[r²SCAN+rVV10] NiMnF6 (11-20) (#148), film 9.9 angstroms in thickness: net magnetization = 0.6 μB per atom
[GGA-PBEsol] PtPdNi2, (11-20) film, about 8 Å thick, with Co for the outermost Pd: net magnetization = 0.7 μB per atom
[vdW-DF2] MnMgF4 (0 0 1) (#15), film 3.6 angstroms in thickness: net magnetization = 0.8 μB per atom
[vdW-DF2] ZnNi4 (1 1 0) (#87), film 11.7 angstroms in thickness: net magnetization = 0.3 μB per atom
[PBEsol+U] Zr2O, (010) film, approx. thickness 8 Å, Ti instead of the outermost Zr: net magnetization = 0.4 μB per atom
[GGA-PBEsol] ordered Mn2Ga0.5Al0.5, (100) film, t_film ≈ 8 Å, surface ∥ parent {110}_tet (remark: doubtful): net magnetization = 0.0 μB per atom
[HSE12] MnCoGa (I4mm), (100) surface, 4.4 Å film: net magnetization = 2.0 μB per atom
[HSE] Ir2Co (I4/mmm), (001) surface, 10.9 Å film: net magnetization = 1.1 μB per atom